DFT results

When Na2TlPSe4 (space group No. 121) (under an applied pressure of 2 GPa) is calculated with HSE12s, the computed band gap is 2.70 eV. We ran AM05 on AuAg (space group No. 12) and found that its computed band gap is 0.00 eV. When W2Co (space group Cmmm) is calculated with HSE06 hybrid DFT, the computed band gap is 0.00 eV. When TaV (space group P4/mmm) (3 + 3 superlattice) is calculated with vdW-DF3-opt2, the computed band gap is 0.00 eV.